Simulation summary

Task: estimate the r2SCAN result for a neutral palladium-site vacancy (VPd) in Pd3YS4 in Pm-3n (palladium chemical potential at its upper limit).
Answer: ΔEf 0.67 eV

Task: estimate the r2SCAN result for a neutral molybdenum-site vacancy (VMo) in dimolybdenum nitride in Pmmn (Wyckoff position 2a at (0.25, 0.25, 0.66), Mo-rich limit).
Answer: ΔEf 1.38 eV

Q: What does r2SCAN give for a neutral aluminum-site vacancy (VAl) in kyanite (Al2SiO5) (2i site at (0.04, 0.32, 0.3), Al-rich conditions)?
A: The ΔEf is 13.31 eV.

Task: estimate the r2SCAN result for a neutral barium-site vacancy (VBa) in Al2Ba3N4 in Pnna (in the barium-rich limit, 8e position at fractional coordinates 0.12, 0.16, 0.41).
Answer: ΔEf 3.63 eV

Task: estimate the r2SCAN result for a neutral tellurium-site vacancy (VTe) in magnesium orthotellurate in R-3 (Wyckoff position 3a at (0, 0, 0), Te-rich limit).
Answer: ΔEf 11.94 eV

Task: estimate the r2SCAN result for a neutral strontium-site vacancy (VSr) in SrAl2O7B2 in R-3c (strontium chemical potential at its upper limit).
Answer: ΔEf 11.57 eV

Task: estimate the r2SCAN result for a neutral phosphorus-site vacancy (VP) in SrP3 in C2/m (Wyckoff position 8j (0.14, 0.25, 0.82), P-rich limit).
Answer: ΔEf 1.30 eV

Task: estimate the r2SCAN result for a neutral barium-site vacancy (VBa) in Ga2Pt2Ba in P2_1/c (barium chemical potential at its upper limit).
Answer: ΔEf 3.40 eV

Q: What does r²SCAN+U give for a neutral P vacancy in BiNi2BP2O10 in P21/m (P-rich)?
A: The ΔEf is 12.30 eV.

Q: What does r2SCAN give for a neutral iridium-site vacancy (VIr) in Ir2Y5 in C2/c (iridium chemical potential at its upper limit)?
A: The ΔEf is 2.97 eV.

Task: estimate the r2SCAN result for a neutral titanium-site vacancy (VTi) in orthorhombic SnTi3 (Wyckoff position 8g (0.24, 0.93, 0.25), Ti-rich limit).
Answer: ΔEf 1.55 eV

Task: estimate the r2SCAN result for a neutral bismuth-site vacancy (VBi) in BiMg2O6P in Cmcm (bismuth chemical potential at its upper limit).
Answer: ΔEf 6.94 eV

Q: What does r2SCAN give for a neutral yttrium-site vacancy (VY) in Y4C5 in Pbam (Wyckoff position 4g (0.11, 0.2, 0), Y-rich limit)?
A: The ΔEf is 3.97 eV.

Task: estimate the r2SCAN result for a neutral N vacancy in InAl7N8 in Cm (site 4b at 0.03 0.27 0.19, N-rich).
Answer: ΔEf 4.49 eV

Task: estimate the r2SCAN result for a neutral magnesium-site vacancy (VMg) in ZnRh5Mg2B2 in P4/mbm (magnesium chemical potential at its upper limit).
Answer: ΔEf 3.14 eV

Q: What does r2SCAN give for a neutral zinc-site vacancy (VZn) in Zn3Cu9Ca2 in C222 (Wyckoff position 2d at (0, 0, 0.5), in the Zn-rich limit)?
A: The ΔEf is 1.67 eV.